La4Zn3Ga [R-3m, rhombohedral]; r²SCAN+D3(BJ); density of states within about 0.4 eV of the Fermi level: 0.892 states/eV per atom
ramsdellite TiO2 [Pnma, orthorhombic], (100) facet, t_film = 18.8 Å; OFR2 (remark: doubtful: it includes the strain energy of another functional's geometry); surface energy: 0.68 J/m² [experiment: TiO2 (rutile, P42/mnm): mean surface energy 2.2 J/m² (anhydrous surface)]
FePt4Zn [P4/mmm, tetragonal], (110) facet, t_film = 5.8 Å; HSE03; work function: 5.11 eV
InAu2SbBi2 [R3m]; GGA-PBEsol; bulk modulus: 73 GPa